Computed values

Q: What does HSE12 give for a Sb substitutional on Te (6-fold site) in SnRb<sub>2</sub>Te<sub>5</sub> (No. 69) (sublattice concentration 1/20)?
A: The computed widest gap near the Fermi level is 0.940 eV, the computed gap between filled and empty levels is 0.940 eV, the net spin moment of the cell is 1 μB and the largest spin moment on one atom is 0.463 μB.